Simulation summary

- RbNiSnO4 [P21/m]: r²SCAN proportion of oxygen p states at the valence band edge 62 %
- rhombohedral Ba2OS [R-3m]: r2SCAN+rVV10 proportion of oxygen p states at the valence band edge 24 %
- rhombohedral Ba3Cd2O3S2 [R3m]: r²SCAN proportion of oxygen p states at the valence band edge 77 %
- La2CdO2Se2 [P42/nmc]: r²SCAN proportion of oxygen p states at the valence band edge 6 %
- hexagonal BaCdOSe [P63mc]: r2SCAN+rVV10 proportion of oxygen p states at the valence band edge 46 %
- hexagonal BaCdOS [P63mc]: r²SCAN proportion of oxygen p states at the valence band edge 60 %
- Ba2OI2 [Ibam]: r²SCAN proportion of oxygen p states at the valence band edge 63 %
- monoclinic Mn5O8 [C2/m]: r²SCAN proportion of oxygen p states at the valence band edge 37 %
- 3R-LaCuO2: r²SCAN proportion of oxygen p states at the valence band edge 28 %, VB-edge orbital contribution from Cu(d) 64 %
- tetragonal CsNiO2 [I-42d]: r²SCAN proportion of oxygen p states at the valence band edge 51 %
- CrVO4-type FeVO4: r²SCAN proportion of oxygen p states at the valence band edge 67 %
- cubic RbAgTa2O6 [Fm-3m]: r²SCAN proportion of oxygen p states at the valence band edge 69 %, VB-edge orbital contribution from Ag(d) 29 %
- tetragonal Ba5O2S3 [I4/mmm]: r2SCAN+rVV10 proportion of oxygen p states at the valence band edge 88 %
- aurivilliusite (Hg2OI): r²SCAN proportion of oxygen p states at the valence band edge 18 %
- monoclinic RbNiO2 [C2/m]: r²SCAN proportion of oxygen p states at the valence band edge 56 %
- defect pyrochlore AgSbO3: r²SCAN proportion of oxygen p states at the valence band edge 47 %, VB-edge orbital contribution from Ag(d) 51 %
- monoclinic Na5Ni3O8 [C2/m]: r²SCAN proportion of oxygen p states at the valence band edge 68 %
- monoclinic Ra7O4I6 [C2/m]: r2SCAN+rVV10 proportion of oxygen p states at the valence band edge 81 %
- orthorhombic La5AgTi2O7S5 [Pnma]: r²SCAN proportion of oxygen p states at the valence band edge 3 %
- tetragonal CsK2CuO2 [I4/mmm]: r²SCAN proportion of oxygen p states at the valence band edge 53 %, VB-edge orbital contribution from Cu(d) 43 %